Simulation summary

r2SCAN on HSE06 geometries predicts that hafnium-site nickel in monoclinic hafnium dioxide (P2$_{1}$/c) (charge +2, spin 1, about C1 symmetry, nucleus: Hf with 7 O at 2.01 to 2.28 Å, 4.04 Å from the atom with the most spin) (remark: a lower, rearranged state exists) has an integrated spin magnetization in the atom's Voronoi volume of -0.013 electrons.
r2SCAN on HSE06 geometries predicts that silicon-site antimony in beta-trisilicon tetranitride (charge 0, spin 1/2, about Cs symmetry, nucleus: Si with 4 N at 1.67 to 1.74 Å, 3.07 Å from the atom with the most spin, mean of 2 alike) (remark: this charge is never the stable one) has an integrated spin magnetization in the atom's Voronoi volume of 0.015 electrons.
DD-PBE0 on HSE06 geometries predicts that the gold-carbon pair (Au$_\text{Si}$–C$_\text{i}$) in diamond cubic elemental silicon (Fd$\bar{3}$m) (charge 0, spin 3/2, about Cs symmetry, nucleus: Si with 4 Si at 2.32 to 2.36 Å, 3.31 Å from the atom with the most spin, mean of 2 alike) (remark: a state with opposed spins is lower; the ground state is unsure) has an integrated spin magnetization in the atom's Voronoi volume of 0.053 electrons.
r2SCAN on HSE06 geometries predicts that the vacancy-lithium pair (V$_\text{Si}$–Li$_\text{i}$) in alpha-quartz silicon dioxide (P3$_{2}$21) (charge -2, spin 1/2, about C1 symmetry, nucleus: Si with 4 O at 1.60 to 1.64 Å, 1.6 Å from the atom with the most spin) (remark: HSE06, which gave the structure, may spread the hole too far) has an integrated spin magnetization in the atom's Voronoi volume of 0.002 electrons.
HSE06 gives interstitial C in zinc-blende SiGe (F-43m) (an ordered alloy, charge -1, spin 1/2, about Cs symmetry, nucleus: Si with 1 C at 1.78 Å and 3 Ge at 2.37 to 2.49 Å, 3.07 Å from the atom with the most spin) an integrated spin magnetization in the atom's Voronoi volume of 0.016 electrons, a l = 0 projected spin population in the atom's PAW sphere of 0.008 electrons, a local p-channel spin population (PAW-sphere projection) of 0.003 electrons and a d-projected spin magnetization within the atom's PAW sphere of 0.002 electrons.
PBEsol on HSE06 geometries predicts that interstitial iron in hexagonal gallium(III) nitride (charge +2, spin 2, about Cs symmetry, nucleus: Ga with 4 N at 1.89 to 2.06 Å and 1 Fe at 2.52 Å, 2.52 Å from the atom with the most spin, mean of 2 alike) has an integrated spin magnetization in the atom's Voronoi volume of 0.005 electrons.
r2SCAN on HSE06 geometries predicts that silicon-site cobalt in 4H-carborundum (4H polytype, charge -2, spin 3/2, on the hexagonal site of Si, about C3v symmetry, nucleus: C with 4 Si at 1.87 to 1.91 Å, 4.78 Å from the atom with the most spin, mean of 3 alike) has an integrated spin magnetization in the atom's Voronoi volume of 0.005 electrons.
r2SCAN on HSE06 geometries predicts that indium-site chromium in bixbyite indium sesquioxide (Ia$\bar{3}$) (charge +1, spin 1, on the In site with 6 O at a mean 2.19 Å, about C2 symmetry, nucleus: Cr with 6 O at 1.90 to 2.12 Å, part of the defect and with the most spin) has an integrated spin magnetization in the atom's Voronoi volume of 2.029 electrons.